Simulation summary

When an O atom (bonded to 1 In, 1 Ga and 2 Zn; 3.42 Å from the defect) at an O vacancy (charge 0; the missing O was bonded to 1 Ga and 2 Zn; nearest metals Zn at 1.6 Å, Ga at 1.7 Å, Zn at 1.8 Å, Zn at 2.7 Å and Zn at 3.3 Å) in InGaZnO4 (amorphous) is calculated with r2SCAN (remark: such values missed their lab check; a learned potential made the glass), the ¹⁷O quadrupolar coupling constant C_Q is 2.85 MHz and the quadrupolar asymmetry is 0.29.